{"formula": "magnesite (MgCO3)", "sg": "R-3c", "xc": "r²SCAN", "compression modulus [GPa]": 117, "measured": "bulk modulus = 113.8 GPa (calcite type, 298 K, adiabatic, Hill average of single-crystal stiffnesses, ultrasonic pulse)"}
{"formula": "Bi4SbS7", "sg": "Cm", "xc": "r2SCAN+rVV10", "volumetric mass density [g/cm³]": 6.44, "formation energy with respect to competing phases [meV per atom]": 87, "crystal binding energy relative to isolated atoms [eV/atom]": 3.21, "N(EF) [per eV per atom]": 0.31}
{"formula": "ordered Sr0.5Ca0.5O2", "sg": "C2", "xc": "r2SCAN+rVV10", "cell volume per atom [Å^3/atom]": 13.6}
{"formula": "D03 Co3Fe", "case": "(331) slab", "xc": "r²SCAN", "WF [eV]": 4.52}